Calculated properties

ZrNi2Si2 in I4/mmm, #139 by LDA (VWN) → D(E) averaged from about 0.2 eV below to about 0.2 eV above E_F 0.585 states/eV per atom
BaCo2SbAs in I4mm by r²SCAN (remark: doubtful: the cells may be in different spin or electronic states, so their differences needn't come from the stated change) → lowest zone-centre optic mode frequency (negative when imaginary) 88.77 cm-1
Ba2PdH4 in I4/mmm, #139 by PET-MAD-S 1.6 (machine-learned potential) → G_H 10.82 GPa, aggregate Young's modulus Y (VRH) 29.02 GPa, elastic constant C11 72.75 GPa, elastic constant C12 9.90 GPa, elastic constant C13 15.05 GPa, elastic constant C33 50.15 GPa
ScRhAu2 in P4/mmm, +3% uniaxial strain along [110] by r²SCAN (remark: without LO-TO splitting) → ω_max(Γ) 223 cm-1
LaNiZn in P4/nmm, on the lattice of LaNiAl by HISS → calculated energy band gap 0.00 eV
LaPtBN in P4/nmm by LDA → cell volume per atom 13.9 A^3/atom
Cd4MgHgSe5Te in Cm, #8 by GGA-PBEsol → cell volume per atom 28.9 A^3/atom
PbSe in P63mc by optPBE-vdW → E_f -0.39 eV per atom; vs lab value: PbSe (Fm-3m): formation enthalpy -99.997 kJ/mol